| crystal | space group | method | remark | energy of mixing ΔE_mix (reference states: SrPb₃ and CaPb₃, both in space group Pm-3m) [meV/atom] |
|---|---|---|---|---|
| ordered Sr₀.₇₅Ca₀.₂₅Pb₃ | #229 | PET-OMAD-S (machine-learned potential) | doubtful: the cell and its end members may not have kept one structure | -0.46 |
| SrCaPb6 | P4/mmm | PET-OMAD-S (machine-learned potential) | - | -0.519 |